Calculated properties

tetragonal Eu2Ga2Mg (P4/mbm) by PBE+U -> magnetic moment 3.1 μ_B/atom
rhombohedral Mn3Na2NbO8 (R-3m) by WC (remark: not the ground state) -> magnetic moment 0.8 μ_B/atom
cubic CoHfSi (F-43m), (110) plane strained biaxially by -2.25%, remaining dimensions unchanged by DFT (PBEsol) -> magnetic moment 0.2 μ_B/atom
orthorhombic O4TiV (Pnc2), -2% strain applied along the [001] axis by DFT (PBEsol) -> magnetic moment 0.2 μ_B/atom
monoclinic Gd2O3, biaxial ε∥ = -1.2%, (001) plane by r2SCAN meta-GGA -> magnetic moment 2.8 μ_B/atom
MnAu (Pm-3m), +1% uniaxial strain along [001], other dimensions held by DFT (PBE) -> magnetic moment 0.0 μ_B/atom
orthorhombic Fe2MnPd4Pt5 (Pmm2), +2% strain applied along the [010] axis by r2SCAN meta-GGA -> magnetic moment 1.2 μ_B/atom
tetragonal La2NiO6Ru (P4/mmm) by DFT (PBEsol) (remark: doubtful) -> magnetic moment 0.1 μ_B/atom